According to LDA on r²SCAN+rVV10 geometries, an unsupported (110) nanosheet comprising 8 cationic layers of m-Hf0.5Zr0.5O2 (P21/c) (ordered in alternate Hf and Zr planes, surface peroxide formed by adding 3 O per face to a 38 Å² cell) (remark: not checked against measurements) has a surface energy (mean of both faces, relative to the crystal and free O2 at 0 K) of 1.77 J m-2, a total energy referenced to the bulk monoclinic (P21/c) crystal and isolated O2 molecules at T = 0 K of 526.5 meV per cation, a parent-crystal ΔE vs. bulk monoclinic (P21/c) of 0.3 meV per cation, a peroxide formation energy per added O, referenced to the clean slab and O2 (negative = exothermic) of 0.101 eV and a magnitude of the vacuum potential step across the slab of 0.45 eV.

According to HSE06, interstitial O near the interface of HfO2 on Si(001) (7.1 Å into the amorphous HfO2 from interface 2, the lower (001) face of Si against HfO2, bonded to 2 Hf + 1 O at charge 0, bonded to 3 Hf at charge -2) (remark: one site in one model; one charge is only metastable; includes a wider rearrangement of the stack; not converged with the cell's size; its depth differs with its charge; this method missed its lab check) has a Fermi energy relative to the Si VBM at which charge states 0 and -2 are equally stable of -1.17 eV, a thermodynamic transition level (0/-2), energy below the conduction band minimum of Si of 2.30 eV, a Fermi level above the amorphous HfO2 VBM at which charge states 0 and -2 have equal formation energy of 1.45 eV and a conduction band minimum of amorphous HfO2 minus the (0/-2) charge transition level of 4.10 eV.

According to HSE06, an O vacancy next to 2 substitutional Y on 2 Hf sites near the amorphous SiO2/monoclinic HfO2(001) interface (0.7 Å inside the m-HfO2 layer, measured from interface 1) (remark: one site in one model; a hybrid's energy for a metal is a doubtful reference; not checked against measurements) has a passivation reaction energy (negative if exothermic) exchanging atoms with hcp Y and hcp Hf (Fermi level at mid-gap of monoclinic HfO2) of -0.86 eV.

According to harmonic transition-state theory on optB88-vdW//rev-vdW-DF2, the dissociation of adsorbed H2O2 into adsorbed OOH and H on CO-precovered Ir(111) (7.8 CO per nm²) (cell cross-section 1.03 nm^2) (remark: the same calculation in rev-vdW-DF2 missed its lab check on clean surfaces' barriers; the layer rearranges into a higher form than its reference, and a lower one may exist; any barrier to entering the layer is left out) has a decadic logarithm of the reactive sticking coefficient at 300 °C in the absence of blocking by the layer of -3.5.

According to r²SCAN with semicore states, an O atom (bonded to 1 In, 1 Ga and 1 Zn at 1.86 to 2.10 Å) in amorphous In-Ga-Zn-O (In:Ga:Zn = 2:3:1) (no defects, quench #8) (remark: such values missed their lab check; a learned potential made the glass) has a C_Q(¹⁷O) of 4.63 MHz.

At the harmonic transition-state theory on RPBE//rev-vdW-DF2 level, CH3F(ads) → CH3(ads) + F(ads) on Al-terminated Ni2Al3(10-11) (remark: a structure isn't fully relaxed) shows a log₁₀ of the forward rate constant k_f (s⁻¹) at 200 °C of 10.7, a log₁₀ of the forward rate constant k_f (s⁻¹) at 300 °C of 11.2, a log₁₀ of the forward rate constant k_f (s⁻¹) at 400 °C of 11.6, a lg(k_rev/s⁻¹) at 300 °C, site-normalised, unit coverages of -14.8 and a reactive sticking coefficient at 300 °C (log10) of -3.7.

At the B2GP-PLYP-D3(BJ)//ωB97X-D3(BJ) level, dissociative electron ionisation of isolated SbCl2(NiPr2) (products: SbCl2, rearranged NiPr2⁺, 2 e⁻) (remark: not checked against measurements) shows a thermodynamic threshold energy at 0 K of 7.06 eV.

At the rev-vdW-DF2 level, a HI adsorbate on Si-terminated NiSi2(111) bearing 6.9 I atoms nm⁻² (cell cross-section 1.15 nm^2) (remark: an adsorbed state may be short-lived) shows a Bader net charge Q_ads of -0.01 e, a ΔΦ (after minus before adsorption) of 0.03 eV and a harmonic ν_max of the adsorbate of 2063 1/cm.

At the r²SCAN on HSE06 geometries level, S on N's site next to a vacancy of N in BN in F-43m (charge +1, spin 1/2, about Cs symmetry, nucleus: S with 4 B at 1.79 to 1.87 Å, part of the defect, 2.95 Å from the atom with the most spin) (remark: a lower, rearranged state exists) shows a ³³S quadrupolar coupling constant C_Q of -4.02 MHz and a local spin population from Voronoi analysis of 0.015 electrons.

According to B3LYP-D4/C-PCM, the intermediate in the aqueous cleavage of the Y-O bond of Y(OH)2(H2O)-OY(OH)2(H2O) (a cluster model of Y2O3) by HF with H3O⁺ (3 further explicit waters, etchant at 1 mol/L, its parts already together, a path on which the metal first binds the new group; at this point: with the bond whole and a new group other than water on the metal) has an interatomic distance r(Y-O) for the bond to the departing group of 2.271 angstrom, an interatomic distance between Y and F in the new bond of 2.122 angstrom and an angle between the newly bound group and the leaving group at the reaction center of 163 degrees.

According to detailed balance with unit sticking on RPBE//rev-vdW-DF2, CO adsorbed on the Al/Ru-terminated RuAl(110) surface (remark: the same calculation in rev-vdW-DF2 missed its lab check on binding energies) has a base-10 logarithm of the desorption rate constant in s⁻¹ at 200 °C of -3.9, a base-10 logarithm of the desorption rate constant in s⁻¹ at 300 °C of -0.5 and a base-10 logarithm of the desorption rate constant in s⁻¹ at 400 °C of 1.8.

At the binary-encounter-Bethe (BEB) theory on G0W0 levels//ωB97X-D3(BJ) level, gaseous OsOCl3 (name: trichlorooxoosmium) (remark: not checked against measurements) shows a Maxwellian-averaged ionization rate coefficient at an electron temperature of 2 eV of 3.4e-16 m³/s, a Maxwellian-averaged ionization rate coefficient at an electron temperature of 3 eV of 3.1e-15 m³/s, a Maxwellian-averaged ionization rate coefficient at an electron temperature of 5 eV of 2.1e-14 m³/s and a Maxwellian-averaged ionization rate coefficient at an electron temperature of 10 eV of 1.1e-13 m³/s.

According to r²SCAN+rVV10, Sc adatom on a free-standing InSe monolayer containing a single top-layer Se vacancy (at the saddle point for penetration through the sheet) has a deformation energy of the sheet of 3.71 eV.

According to LDA on r²SCAN+rVV10 geometries, a shorted capacitor of tetragonal (P4mm) PbZr0.5Ti0.5O3 (001) between Ag(001) electrodes (16 cation planes thick, ending in (Zr,Ti)O2 below and PbO above, ordered alloy, fcc Ag strained to fit the film, single domain) (remark: not checked against measurements; sensitive to the k-mesh; an interface reacted; a band edge may be pinned at the Fermi level; such voltages were far off in lab checks, mostly with the wrong sign) has an internal bias voltage at zero displacement field (top minus bottom electron barrier height) of 0.30 V.

At the rev-vdW-DF2 level, SiH3Br* → SiH3* + Br* on Mo(110) (remark: this method missed its lab check; the path may rise further; it probably has a faster way to split; only an estimate, as no saddle converged) shows an activation energy from the adsorbed reactant of 0.13 eV and an apparent activation energy relative to the gas-phase reactant of -2.42 eV.

According to HSE06, As on Al's site near the interface of Al2O3 on cation-terminated In0.5Ga0.5As(001) (5.8 Å into the amorphous Al2O3 from interface 1, the upper cation-terminated (001) face of In0.5Ga0.5As against Al2O3, at a site bonded to 5 O) (remark: one site in one model; includes a wider rearrangement of the stack; not converged with the cell's size; this method missed its lab check) has a U_eff (q = +1) of -2.20 eV.

At the rev-vdW-DF2//r²SCAN+rVV10 level, the etch step (*N)3SiF + HF(g) + HF(g) → (*N)2SiF2 + *NH + HF(g) (HF breaking the Si-N back bond, with a second HF as the proton's relay) on amorphous Si3N4 terminated with 4.3 F atoms and 4.3 NH groups per nm² (fourfold-coordinated Si, initially 1.58 Å from F and 1.73/1.77/1.80 Å from its N neighbors, 1.80 Å bond dissociates, 1.16 nm² simulation cell) (remark: not checked against measurements; one patch of a glass that a learned potential made; one site of one small amorphous model; the surface is metastable, as it has a lower form) shows a coadsorption energy E_coads of both reactant molecules (negative = bound) of -1.10 eV.

At the r²SCAN+rVV10 level, the reaction NH3(g) → NH2* + H* (dissociative adsorption) at the two atoms of the upper terrace's last dimer (bare Si and bare Si) on rebonded SB steps on clean Si(001)-(2×1) (periodic surface cell, 4.73 nm²) (remark: not checked against measurements; the steps were kept buckled, though a level form with spins is lower in some methods) shows an adsorption energy of the reactant before it reacts (negative values mean binding) of -1.60 eV and a reaction energy ΔE, separated reactants → product of -2.22 eV.

At the RPBE on rescaled PBEsol geometries level, the Cl adatom on the (111) surface of cubic cobalt metal (Co) in Fm-3m (surface: vicinal (332) (unreconstructed), step: B (close-packed, triangular microfacet), terrace width: 11.3 Å, coverage: 1 Cl/7.3 Å of step, site: mid-terrace fcc hollow, coordination: 3 Co_terrace) shows a magnetic moment on the Cl atom of 0.1 μ_B.

According to PBEsol ΔSCF on r²SCAN+rVV10 geometries, a C atom (in C6H8N, which has no bond to the surface; bonded to 2 C and N) of reacted aniline (turned into C6H8N (with H from the slab, with no bond to the surface)) on hydroxylated α-Al2O3(0001) substrate with 5.1 × 10¹⁴ terminal and 5.1 × 10¹⁴ bridging OH groups per cm² (coverage = 0.73/nm2) (remark: other products may be lower) has a C 1s binding energy (referenced to the vacuum level of the adsorbate-free surface, calibrated to one measured line) of 292.23 eV.

According to HSE06 ΔSCF, an N atom (bonded to 1 Al at 1.90 Å and 3 Ga at 1.96 to 1.97 Å; 3.5 Å from the defect's centre; 3.5 Å into the Al0.25Ga0.75N from the interface at the N face (000-1) of Al0.25Ga0.75N) at an N dangling bond (backed by three Ga) with S in place of the N (charge 0; 0.5 Å into the Al0.25Ga0.75N from the interface at the N face (000-1) of Al0.25Ga0.75N) in a stack of Al2O3 film on the Al0.25Ga0.75N(0001) substrate (remark: atoms' shifts narrowly missed their lab check; one small model of the interface; the glass has partly ordered) has an E_B(N 1s) − ⟨E_B⟩(N 1s inside defect-free Al0.25Ga0.75N) of 0.20 eV.

At the optB88-vdW//rev-vdW-DF2 level, the reaction Co(iPr-dad)2* → Co(CH3CH(CH3)NCHCNCH(CH3)CH3)(iPr-dad)* + H* on Co/Si-terminated CoSi(100) precovered with 20.5 Co per nm² (1.56 nm² cell, iPr-dad: 1,4-diisopropyl-1,4-diazabutadiene) (remark: the same calculation in rev-vdW-DF2 missed its lab check on clean surfaces' barriers; the surface itself rearranges; DFT didn't follow the whole path) shows an activation energy from the adsorbed reactant of 0.60 eV and an apparent activation energy relative to the gas-phase reactant of -3.90 eV.

At the ωB97X-D3(BJ) level, the reactant complex of the gas-phase abstraction Ir(EtCp)(CO)2 + Cl → Ir(cyclo[C(CH2CH2)CHCHCHCH])(CO)2 + HCl (spin-1/2 state) shows a C–H distance (bond broken in the reaction) of 1.10 angstrom, a C-H MBO (bond broken on reaction) of 0.96, a r_Cl–H (bond formed during the reaction) of 2.98 angstrom and a MBO of the Cl–H bond that forms in the reaction of 0.00.

According to rev-vdW-DF2, Hf(MeCp)2(CH3) adsorbed on Hf/N-terminated HfN(100) (remark: this method missed its lab check) has an E_f [reference phases: Hf(s), CH4(g), H2(g)] of 9.99 eV.